DFT results

With r2SCAN meta-GGA, we obtain for α-pentatantalum trisilicide in I4/mcm, No. 140 a formation energy of -0.62 eV/atom. Experiment gives it a formation enthalpy of -76 kcal/mol (298 K).